Compound  Space group  System  Method  Remark  Q (V_Co mechanism, equilibrium, Co-rich, from the most stable site) [eV]  Equilibrium Ea for Si-vacancy-assisted diffusion from the ground-state site, Co-rich [eV]  Equilibrium Ea for Co-vacancy-assisted diffusion from the ground-state site, Si-rich [eV]  Q (V_Si mechanism, equilibrium, Si-rich, from the most stable site) [eV]
CoSi2 (cobalt silicide)  Fm-3m, No. 225  Ir impurity, chemical-potential range limited by precipitation of the pure elements or by vacancies forming spontaneously, without other compounds as competing phases  r2SCAN meta-GGA  this method missed its lab check; this route is in doubt  5.12  4.50  3.26  6.34